First-principles data

S2 Se2 Te2 Zr3 (space group P-3m1, No. 164) (P-3m1 ordering, 17% unlike pairs) was studied in PET-OMAD-S (machine-learned potential) (remark: doubtful: it includes the strain energy of another functional's geometry), where its total energy with respect to the P3m1 configuration with 33% unlike-atom pairs equals 0.314 meV per atom.